Simulation summary

crystal & space group & case & measured & method & remark & result \\
\hline
KLaZr2O6 & P4/mmm & at 10 GPa & - & DFT (PBEsol) & - & atomic volume 13 Å^3/atom \\
CoPd & Imma & - & - & MEAM (force field) & - & atomic volume 13 Å^3/atom \\
Pb3Hf2SnO9 & P4mm & - & - & DFT (PBE) & doubtful: it includes the strain energy of another functional's geometry & formation energy -2.1 eV/atom \\
Ga₄InP₂Sb₃ & R3m & - & - & PET-OMat-S (machine-learned potential) & - & formation energy -0.2 eV/atom \\
ZrTiO4 & P2/c & -1% biaxial strain in the (010) plane & - & BLYP & doubtful & hole effective mass m_h* harmonically averaged over directions 1.604 m₀ \\
MoTiN & I4̄m2 & - & - & PET-MAD-S 1.6 (machine-learned potential) & - & compression modulus 236 GPa \\
wurtzite GaAs & P6₃mc & uniaxial strain ε = -2.25% along [112̄0] & unstrained GaAs (phase not stated): hole mass = 0.082 m_e (4 K) & r2SCAN meta-GGA & - & hole effective mass m_h* harmonically averaged over directions 0.143 m₀; E(ε) − E(0) 4.720 meV/atom; stress along the uniaxial loading direction (positive for tension) -2.954 GPa \\
Al2B2N3P & P-6m2 & - & - & r2SCAN+D3(BJ) & - & calculated smallest direct gap 0.973 eV \\